DFT results

When a freestanding sheet of PtSiSe2TeS (Cm, No. 8) (1 monolayer) is calculated with rev-vdW-DF2, the calculated band gap is 0.7 eV.